Computed values

GFN1-xTB (tight binding) predicts that graphite (C) in P63/mmc (+2.4% biaxial strain in the (0001) plane) has an energy relative to the unstrained cell of 43.02 meV/atom and a mean in-plane stress, positive in tension of 31.77 GPa. MACE-MPA-0 (machine-learned potential) gives HfZrMo2N4 in P4/mmm, tetragonal an elastic constant C44 of 52.76 GPa, a Poisson's ratio (Hill average) of 0.356, a longitudinal speed of sound in a polycrystal of 6.448 km/s, a transverse speed of sound in a polycrystal of 3.051 km/s and an elastic Debye temperature of 456.5 K.